crystal; functional; remark; reaction energy for separately adsorbed reactants and products [eV]
the reaction cyclo[C(CH2CH3)CH2CH2CH2CHCH]* → cyclo[C(CH2CH3)CH2CH2CHCHCH]* + H* on Ru(10-11); RPBE//rev-vdW-DF2; not checked against measurements; -0.38
the reaction CH3Br* → CH3* + Br* on Mo(321); r²SCAN+rVV10//rev-vdW-DF2; not checked against measurements; -2.93